With r2SCAN ΔSCF on r2SCAN+rVV10 geometries, we obtain for a surface O atom (bonded to H and Hf, and to Al of the adsorbate; 0.2 Å below the adsorbate-free surface's top heavy atom) beside the adsorbed product of the step O-H* + AlMe3 → O-AlMe2* + CH4 on hydroxylated m-HfO₂(1̄11) surface with terminal OH, bridging OH and H₂O coverages of 2.3, 2.3 and 2.3 nm⁻² (0.76 nm⁻² coverage) (remark: its lab check passed, but had no case like this; the product may have lower forms) a binding energy Eb of the oxygen 1s level with respect to the vacuum level of the surface without adsorbates (calibrated to one measured line) of 536.97 eV, an O 1s BE shift from the substrate signal of 2.23 eV, an O 1s core-level shift excluding final-state screening, relative to the same line of the substrate of 0.97 eV and a relaxation contribution to the O 1s chemical shift with respect to the substrate peak of 1.26 eV.
Calculations on a surface O atom (bonded to Si, and to B of the adsorbate; 0.3 Å below the adsorbate-free surface's top heavy atom) beside the adsorbed product of the step O-H* + BBr3 → O-BBr2* + HBr on (101) face of alpha-cristobalite SiO₂ carrying 4.9 hydroxyls per square nanometre as single silanols (0.61 nm⁻² coverage) with PBEsol ΔSCF on r2SCAN+rVV10 geometries (remark: its lab check passed, but had no case like this; the product may have lower forms) yield a binding energy Eb of the oxygen 1s level with respect to the vacuum level of the surface without adsorbates (calibrated to one measured line) of 538.60 eV and an O 1s BE shift from the substrate signal of 0.66 eV.